DFT results

Within PET-OMAD-S (machine-learned potential), CdI2-type PdTe2 (-2% isotropic strain within the (0001) plane) is found to have a ΔE vs. the undeformed cell of 6.830 meV per atom and an average in-plane normal stress (+ tensile, − compressive) of -2.176 GPa.